Compound	Space group	Functional	Result
Ge1 N1 O2	No. 10	r²SCAN+rVV10	elastic constant C44 5.3 GPa; elastic constant C55 4.0 GPa; elastic constant C66 39.5 GPa; elastic constant C15 -0.1 GPa; elastic constant C25 1.7 GPa; elastic constant C35 2.1 GPa
NaZnHf2F11	C2/m	r²SCAN	bulk modulus −V(∂P/∂V) 78.6 GPa
Nb5 Sb1	No. 65	r²SCAN	ρλ product along the least favorable axis 18.2 ×10⁻¹⁶ Ω m²
Ag1 Ce1 Sb2	No. 129	r²SCAN+rVV10	first-neighbor distance r(Ag–Sb) 2.87 angstrom; NN Sb–Sb separation 3.08 angstrom; first-neighbor distance r(Ce–Sb) 3.23 angstrom